Calculated properties

Task: estimate the r2SCAN meta-GGA result for GaAl3As3Sb (Ima2) (remark: doubtful: it includes the strain energy of another functional's geometry).
Answer: enthalpy of formation -0.47 eV per atom

Q: What does DFT (PBEsol) give for 4H-ZnS (P63mc) (started as P63mc (form 1)) (remark: doubtful: it includes the strain energy of another functional's geometry)?
A: The enthalpy of formation is -0.81 eV per atom.
When ZnS (phase not stated) is measured, the formation enthalpy is -206 kJ/mol (298 K).

Q: What does PET-OMat-S+D3(BJ) (machine-learned potential) give for Sc4InN5 (scandium indium nitride) (Immm, orthorhombic)?
A: The enthalpy of formation is -1.66 eV per atom.

Q: What does r2SCAN+rVV10 give for intermetallic Pt2In3Ga (P-4m2, tetragonal) (remark: doubtful: it includes the strain energy of another functional's geometry)?
A: The enthalpy of formation is -0.56 eV per atom.

Task: estimate the SevenNet-0 (machine-learned potential) result for Pb2ZrTiO6 (lead zirconium titanium oxide) (Amm2, orthorhombic).
Answer: enthalpy of formation -2.40 eV per atom

Task: estimate the DFT (PBE) result for RuSbAs (Pmn21, orthorhombic).
Answer: enthalpy of formation -0.28 eV per atom

Task: estimate the PBE+U result for Na2CuFeF6 (sodium copper iron fluoride) (P21/c, monoclinic).
Answer: enthalpy of formation -2.53 eV per atom

Task: estimate the r2SCAN meta-GGA result for MgZnHf2O6 (magnesium zinc hafnium oxide) (R3, rhombohedral).
Answer: enthalpy of formation -3.12 eV per atom

Task: estimate the PBEsol+D3 result for InAlAsSb (P-4m2, tetragonal) (remark: doubtful: it includes the strain energy of another functional's geometry).
Answer: enthalpy of formation -0.16 eV per atom

Q: What does PET-MAD-S 1.6+D3(BJ) (machine-learned potential) give for Rb4TiPtBr12 (rubidium titanium platinum bromide) (P-3m1, trigonal)?
A: The enthalpy of formation is -1.62 eV per atom.

Q: What does BLYP give for NaHSn2O5 (Cm, monoclinic) (remark: doubtful: it includes the strain energy of another functional's geometry)?
A: The enthalpy of formation is -1.42 eV per atom.

Task: estimate the r2SCAN meta-GGA result for ZrTi3Si3Ge (Pm, monoclinic) (remark: doubtful: it includes the strain energy of another functional's geometry).
Answer: enthalpy of formation -0.78 eV per atom